| formula | symmetry | expt. | functional | result |
|---|---|---|---|---|
| beta-Si3N4 | - | density 3200 kg/m³ (β); Si3N4 (hexagonal): cohesive energy 5.93 eV per atom (atomization energy from thermochemical data at 298 K) | r2SCAN | density ρ 3.20 g/cc; cohesive energy 6.02 eV atom⁻¹ |
| (210) TaCuSi surface | Pnma | - | r2SCAN | electron work function 4.70 eV |
| Sr4SiSe2 | C2/m | - | r2SCAN | net magnetic moment μ 0.00 Bohr magnetons per atom |
| (321) Ca4MgPdSi2 surface | I4/mcm | - | r2SCAN | electron work function 3.17 eV |
| HfO(CO3) | P21/c | - | r2SCAN+rVV10 | density ρ 5.86 g/cc; energy above the convex hull of competing phases 74 meV per atom; cohesive energy 6.85 eV atom⁻¹ |
| NbGe3 | P4/mmm | - | r2SCAN | net magnetic moment μ 0.00 Bohr magnetons per atom |
| Ba2Ti2Te5 | I4/mmm | - | r2SCAN | density ρ 5.71 g/cc; energy above the convex hull of competing phases 317 meV per atom; cohesive energy 3.86 eV atom⁻¹; electronic DOS g(E_F) 0.17 per eV per atom |
| Pt3GeSe5 | Pnma | - | r2SCAN+rVV10 | volume 21.5 Å³/atom |